Calculated properties

According to BEEF-vdW, BaCaCoN2 (C2/m) has a total magnetic moment per atom of 0.2 μB per atom.